DFT (r2SCAN) predicts that Cs3RbSe2 (P-4m2, #115) (under 0.5 GPa pressure) has a static εr of 6.0.

DFT (r2SCAN) predicts that In4AlP3Sb2 (Imm2, #44) (under 8 GPa pressure) has a wavenumber of the lowest-lying optical phonon at the Brillouin zone centre (negative if imaginary) of 14.34 cm^-1.

DFT (r2SCAN) predicts that Ba2CuO3 (Immm, #71) (biaxially strained by +0.75% in the (001) plane) has a wavenumber of the lowest-lying optical phonon at the Brillouin zone centre (negative if imaginary) of 88.00 cm^-1.

r²SCAN0 gives MgCd2Se2Te (Cm, #8) (at the lattice parameters of MgZn2Se2Te) a calculated band gap of 3.21 eV.